compound	symmetry	system	functional	result
SnIrScMg	F-43m	-	PBEsol	lowest optical phonon frequency at Γ (imaginary shown as negative) 120.5 cm^-1; average κ$_L$ at 300 K 4.275 W/m·K; average κ$_L$ at 300 K (isotopically pure) 4.308 W/m·K
Sc$_3$BiTe$_6$	R3m	-	r2SCAN+rVV10	lowest optical phonon frequency at Γ (imaginary shown as negative) 16.47 cm^-1
MoTiS$_4$	R3m	uniaxial [1-100] strain of -2.4%	rVV10	lowest optical phonon frequency at Γ (imaginary shown as negative) 28.95 cm^-1
Bi$_4$Zr$_4$Cd$_3$Zn	I4mm	-	PET-OMat-S (machine-learned potential)	lowest optical phonon frequency at Γ (imaginary shown as negative) 41.04 cm^-1
SnCdK$_2$Br$_6$	R3	-	PBEsol	lowest optical phonon frequency at Γ (imaginary shown as negative) 33.20 cm^-1; mean high-frequency relative permittivity 4.464; mean long-wavelength refractive index 2.113
Zn$_2$Si	Fm-3m	+1% equibiaxial strain in (001)	PET-MAD-S 1.6 (machine-learned potential)	lowest optical phonon frequency at Γ (imaginary shown as negative) 124.7 cm^-1
Sn$_4$AuCo	P4/mmm	-	PBEsol	lowest optical phonon frequency at Γ (imaginary shown as negative) 61.43 cm^-1
wurtzite MgSe	P63mc	-4.5% biaxial strain in the (10-10) plane	PBEsol	lowest optical phonon frequency at Γ (imaginary shown as negative) 49.38 cm^-1